rutile tin dioxide in P4₂/mnm, No. 136, N–Sb complex (NO–SbSn), in its lowest form at each charge
functional: DD-r2SCAN
remark: the supercell may bias an open shell's anisotropy; not checked against measurements
lowest principal value of the elastic dipole (positive if it expands the crystal) (charge +1, Fermi level at the valence band top): -4.2 eV
middle principal value of the elastic dipole (positive if it expands the crystal) (charge +1, Fermi level at the valence band top): 0.1 eV
highest principal value of the elastic dipole (positive if it expands the crystal) (charge +1, Fermi level at the valence band top): 3.8 eV

clean Co(0001) surface, band of the up-and-down vibration of H bonded to three Co (one mode per cell) at the reacting site after the step aniline → NHPh* + H* (aniline dissociates at a bond to H), 0.8 nm² cell
functional: r2SCAN+rVV10
remark: such values missed their lab check in r2SCAN+rVV10; the product may have lower forms
harmonic wavenumber: 1159 cm-1
harmonic wavenumber with D in place of H: 820 cm-1

Ru(0001) surface with a (2×2) overlayer of O in hcp hollows at 0.25 ML coverage, band of the bend of CH bonded to two C and Pt (mixed with the C-C stretch of CH bonded to two C and Pt; the 5th highest in wavenumber of 7 such; one mode per cell) at the reacting site after the step Pt(MeCp)Me3 → Pt(MeCp)Me2* + Me*, 1.0 nm² cell
functional: r2SCAN+rVV10
remark: not checked against measurements; the product may have lower forms
infrared intensity (per cell, field normal to the surface): 0.0 km/mol

boron nitride in F-43m, No. 216, C–C complex (CN–CN), charge +1, spin 1/2, about C2v symmetry, nucleus: B with 3 N at 1.51 to 1.53 Å, 1.93 Å from the atom with the most spin, mean of 2 alike
functional: r2SCAN on HSE06 geometries
quadrupole coupling eQVzz/h of ¹¹B: 2.33 MHz
net spin on the atom (in its Voronoi cell): 0.028 electrons

H₃PO₄-promoted aqueous hydrolysis of the Si-Si bond of Si(SiH₃)₃-SiH₃ (Si cluster model), 3 further explicit waters, etchant at 1 mol/L, associative path
functional: ωB97M-V/SMD//B3LYP-D4
remark: this method missed its lab check
electronic energy of the product complex relative to the separated reactants: -57.9 kJ/mol

low-density amorphous InGaZnO₄ (5.53 g/cm³), O atom (neighbours Ga at 1.84 Å (which has 4 O), In at 2.10 Å (4 O), In at 2.14 Å (4 O); 3.48 Å from the defect) at an O vacancy (charge 0; the missing O was bonded to 3 In and 1 Zn; nearest metals In at 1.7 Å, Zn at 2.0 Å, In at 2.5 Å, In at 2.9 Å and In at 2.9 Å)
functional: r2SCAN with half a core hole
remark: such values missed their lab check; a learned potential made the glass
shift of the onset of the O K-edge absorption (relative to the same atom without the defect): -0.17 eV
shift of the centroid of the O K-edge absorption (relative to the same atom without the defect): 0.07 eV

hydroxylated α-cristobalite SiO₂(101) with 4.9 single silanols per nm², reaction O-Co(acac)2* + H2O → O-Co(OH)(acac)* + Hacac (co-reactant's ligand exchange; following O-H* + Co(acac)3 → O-Co(acac)2* + Hacac; the grafted Co is bonded to one O and one OH of the surface), 1.63 nm² cell
functional: r2SCAN+rVV10
remark: a structure isn't fully relaxed
zero-point correction to the transition-state energy (relative to the separated reactants): 0.09 eV
zero-point correction to the adsorption energy before reaction: 0.15 eV
zero-point correction to the reaction energy (from the separated reactants to the separated products): 0.03 eV

Si(001)-(2×1) with its outermost layer of Ge, otherwise bare, band of the antisymmetric Ge-Si stretch of SiH bonded to two Ge and Si (mixed with the motion of the slab's own bonds; one mode per cell) at the reacting site after the step SiH2* → SiH* + H* (bridging neighbouring atoms of two dimers in one row (Ge and Ge)), 2.4 nm² cell
functional: PBEsol
remark: the product may have lower forms
harmonic wavenumber: 332 cm-1

monoclinic zirconia in P2₁/c, No. 14, Nb–Si complex (NbZr–SiZr), charge 0, spin 1/2, about C1 symmetry, nucleus: O with 3 Zr at 2.13 to 2.21 Å and 1 Nb at 2.24 Å, 2.24 Å from the atom with the most spin
functional: DD-PBE0 on HSE06 geometries
isotropic ¹⁷O hyperfine coupling a: 2.02 MHz
axial ¹⁷O hyperfine coupling b (A∥ = a + 2b): -2.31 MHz
quadrupole coupling eQVzz/h of ¹⁷O: -1.38 MHz
net spin on the atom (in its Voronoi cell): 0.028 electrons

MoSi2 in I4/mmm, cleavage through a sheet of C on Si sites in the (001) plane, C11b structure, 2.44 C per nm² or 1 per 4 primitive cells of the plane, neutral cell, cut between atomic planes 1.33 Å apart, with Si outermost on both sides
functional: RPBE on rescaled r2SCAN geometries
remark: not checked against measurements
change in the relaxed work of separation per C atom (its segregation energy from the crystal to the new surface, negative if it embrittles): -2.20 eV
relative change in the relaxed work of separation (from the pure crystal's): -19.4 %
relaxed work of separation (both faces together): 3.50 J/m²

W2C in P-31m, Rh on W's site
functional: optB86b-vdW on r2SCAN geometries
remark: not checked against measurements
solution energy (against bulk Rh and bulk W): 0.68 eV

Mn grain-boundary diffusion in fcc Ir along the Σ5 (310)[001] symmetric tilt boundary
functional: r2SCAN
remark: this method missed its lab check
activation energy including any defect formation (along [1-30]): 2.32 eV

pentatungsten trisilicide in I4/mcm, No. 140, W5Si3-type structure, in tension along [100], other stresses relaxed
functional: PBEsol
true tensile stress (at 15% tensile strain): 24.7 GPa
true tensile stress (at 17.5% tensile strain): 25.2 GPa
true tensile stress (at 20% tensile strain): 25.1 GPa
true tensile stress (at 22.5% tensile strain): 24.9 GPa
true tensile stress (at 25% tensile strain): 24.9 GPa
true tensile stress (at 27.5% tensile strain): 24.5 GPa

GaSb (F-43m) with Zn on 3.12% of the Ga sites (5.5×10²⁰ cm⁻³), periodic array of neutral dopants, at the undoped r2SCAN+rVV10 lattice, site symmetry -43m
functional: r2SCAN
remark: not checked against measurements
mean nearest-neighbor distance of Zn: 2.604 Å
displacement of Zn from the lattice site: 0.00 Å
mean nearest-neighbor distance of the replaced atom in the undoped host: 2.643 Å

lone tantalum (Ta) atom on free-standing pristine monolayer h-BN, lattice stretched 6% in both in-plane directions
functional: rev-vdW-DF2 on r2SCAN+rVV10 geometries
remark: not checked against measurements; assumes that the spin changes freely
barrier to pass through the sheet from where it lands: 1.90 eV

amorphous multicomponent oxide with In, Ga and Zn cations in a mole ratio of 5:1:3, In atom (with a share of the trapped electrons; neighbours O at 2.11, 2.34, 2.43 and 2.64 Å; nearest metal In at 2.97 Å; 1.62 Å from the defect) at an O vacancy holding one H (charge -1; as H on metal; the missing O was bonded to 3 In and 1 Zn; nearest metals In at 1.6 Å, In at 2.0 Å, Zn at 2.1 Å, In at 2.7 Å and In at 3.4 Å)
functional: HSE06 ΔSCF on r2SCAN geometries
remark: not checked against measurements; a learned potential made the glass; it may ionize in a larger cell; metals trap two of the electrons, and in HSE06 such forms are almost never as stable as charge +1; without the cell's charged background, about 0.2 eV higher per unit of positive charge
core-level In 3d binding-energy shift (relative to its element's mean in the defect-free film): -0.02 eV